With r2SCAN+U+rVV10, we obtain for KCu2PdBr8 (space group P-1, triclinic) a nearest-neighbour bond length d(Cu–Br) of 2.34 Å, a nearest-neighbour bond length d(Pd–Br) of 2.53 Å and a nearest-neighbour bond length d(K–Br) of 3.28 Å.